Computed values

SnCd4Se5 (space group I4/mmm), at the lattice parameters of Cd4SnS5
functional: DFT (r2SCAN)
average nearest-neighbor distance ⟨dNN⟩: 2.724 Å
average nearest-neighbor distance at the 6-coordinate Se site: 2.763 Å

TiHf2Se6 (space group R-3), -3% isotropic strain within the (0001) plane
functional: HSE06+D3(BJ)
atomic volume: 21.5 Å³ per atom

Sn2YIn (space group P4/mmm)
functional: hybrid DFT (HSE06)
C33: 87.19 GPa
C44: 29.30 GPa
Poisson's ratio from the Hill-averaged bulk and shear moduli: 0.334
longitudinal sound velocity vl (polycrystalline): 3.571 km/s
transverse elastic wave velocity in the polycrystal: 1.781 km/s
Debye temperature ΘD from the average sound velocity: 202.3 K

Re3CuV4As4 (space group I4mm)
functional: HSEsol
remark: doubtful: the cell and its end members may not have kept one structure
VCuAs–VReAs mixing energy (P4/nmm endmembers as reference): -65.58 meV per atom